Computed values

freestanding (010)-oriented antipolar Pbca Hf0.5Zr0.5O2 thin film with a thickness of 6 cation layers, indexed on a 10.0 × 5.2 × 5.1 Å cell, Hf and Zr in alternate planes, with 2 × (O replaced by NH) on each face per 51 Å² cell | r²SCAN+rVV10 (remark: not checked against measurements) | surface stress along the cell's 5.06 Å edge (positive if tensile) -3.05 N/m | surface stress perpendicular to the cell's 5.06 Å edge (positive if tensile) -4.88 N/m | magnitude of the shear surface stress along the cell's 5.06 Å edge 0.19 N/m